DFT results

[PET-OMAD-S (machine-learned potential)] BaCa3O4 (Pm-3m) (remark: doubtful: the cell and its end members may not have kept one structure): energy of mixing ΔE_mix (reference states: BaO and CaO, both in space group Fm-3m) = 181.7 meV atom⁻¹